First-principles data

crystal, space group, method, remark, energy of mixing from PbHfSe3 and PbTiSe3 in the P-1 structure [meV/atom]
Pb2HfTiSe6, "P-1, triclinic", r2SCAN, doubtful: the cell and its end members may not have kept one structure, 3.985